Simulation summary

Experimentally, B2O3 (amorphous) has a shear modulus of 7 GPa and a Young's modulus of 17 GPa. When B2O3 (space group No. 199) is calculated with r2SCAN, the shear modulus of elasticity is 1 GPa and the Young modulus is 1 GPa.
We ran r2SCAN on MnCoRu4Sn2 (space group No. 123) and found that its shear modulus of elasticity is 95 GPa and its Young modulus is 247 GPa.
When Sc2NiPt2Si2 (space group No. 55) is calculated with r2SCAN, the shear modulus of elasticity is 101 GPa and the Young modulus is 254 GPa.
We ran r²SCAN+U on V5O8 (space group No. 9) and found that its shear modulus of elasticity is 74 GPa and its Young modulus is 193 GPa.
When Nb3Al2C (space group No. 213) is calculated with r2SCAN, the shear modulus of elasticity is 124 GPa and the Young modulus is 307 GPa.
We ran r²SCAN+U on Ca4V3O7 (space group No. 148) and found that its shear modulus of elasticity is 94 GPa and its Young modulus is 232 GPa.
When Sn2Sb2Te5 (space group No. 12) is calculated with r²SCAN+rVV10, the shear modulus of elasticity is 21 GPa and the Young modulus is 54 GPa.
We ran r2SCAN on Ni2Pd9InSe2 (space group No. 123) and found that its shear modulus of elasticity is 45 GPa and its Young modulus is 123 GPa.